α-cristobalite SiO2(101) slab bearing 4.9 single silanols (≡Si-OH) per square nanometer of surface, band of the antisymmetric Si-C stretch of CH3 bonded to Si (mixed with the rock of CH3 bonded to Si; one mode per cell) at the reacting site before the step O-SiMe3* + GaMe3 → O-GaMe2* + SiMe4 (earlier: SiMe3(NMe2) binds at O-H and loses NMe2 as HNMe2), cell area 1.6 nm² by PBEsol → mean length of the stretching bonds 1.865 Å